Crystal  Symmetry  System  Functional  Remark  net spin magnetization integrated over the cell [μB]  max. atomic spin moment m_s [μB]
manganese disulfide  -  substitutional P on the S site (P_{S}) in a sheet, 1 out of 24  r2SCAN meta-GGA  doubtful: the moment doesn't fit the electron count, so bands are partly filled on this k-mesh  35.18  3.149
InGa5P6  Pmm2, no. 25  neutral P on the Ga site (P_{Ga}) (site 3 of 3), supercell size: 24 atoms  r2SCAN meta-GGA  doubtful  0.111  0.017
barium aluminum niobate  P4/mmm, no. 123  neutral O vacancy (V_{O}) (next to 2 Al), supercell size: 40 atoms  r2SCAN-L  doubtful: the moment doesn't fit the electron count, so bands are partly filled on this k-mesh  0.889  0.176
monoclinic indium vanadate  C2/m, no. 12  substitutional Ge on the In site (Ge_{In}) (site 2 of 2), 1 out of 4  r2SCAN+D3(BJ)  -  1  0.352